transition-state theory on rev-vdW-DF2//r2SCAN+rVV10 predicts that the reaction Mo(NtBu)2(NMe2)2 → Mo(NtBu)(NMe2)2* + NtBu* (Mo(NtBu)2(NMe2)2 = bis(tert-butylimido)bis(dimethylamido)molybdenum) at a full inhibitor layer of butanethiol (bound by BuSH → C4H9* + S* + ½ H2; 2.7 per nm²) on clean (110) facet of W (1.48 nm² cell, gas at 10 Pa) (remark: not checked against measurements; from a constrained structure, not a true saddle; the inhibitors move aside, over an unknown barrier; with estimated vibrations) has a log10 of the rate constant of the reaction from the adsorbed state in s⁻¹ (250 °C) of -12.8.